{"formula": "Mo2As3", "sg": "C2/m", "case": "r2SCAN-relaxed structure, b < c < a", "xc": "r²SCAN + spin-orbit coupling", "product ρλ of resistivity and mean free path (constant mean free path, from the conductivity's mean over directions) [×10⁻¹⁶ Ω m²]": 35.1}
{"formula": "non-crystalline RuO2 skin on Ru(0001) carrying 3.8 OH groups per nm² (native oxide of ruthenium, modelled)", "case": "reaction MoCl5 → MoCl4* + Cl* at a full inhibitor layer of acetic acid (bound by AcOH + OH* → C2H3O2* + H2O; 3.8 per nm²), 1.57 nm² supercell, gas pressure 10 Pa", "xc": "transition-state theory on r²SCAN+rVV10", "remark": "not checked against measurements; its electronic state is in doubt; one patch of a glass that a learned potential made; other bonds change too; the product can fall back, so it assumes a further step that takes 1 s; with estimated vibrations", "log10 of the net rate per site in s⁻¹, ignoring competing reactions (250 °C)": 4.1, "log10 of the net rate per site in s⁻¹, ignoring competing reactions (400 °C)": 0.7, "log10 of the net rate per site in s⁻¹, ignoring competing reactions (550 °C)": -2.0}